DFT results

Formula, Symmetry, Theory, Result
Ba2CdZnSb2F2, P-4m2, r2SCAN+rVV10, electron effective mass in the ab plane 0.13 mₑ; effective mass of electrons along the crystallographic c axis 4.2 mₑ
Pb2IBrF2, P4mm, DFT-r2SCAN, r²SCAN energy gap without spin-orbit interaction 2.52 eV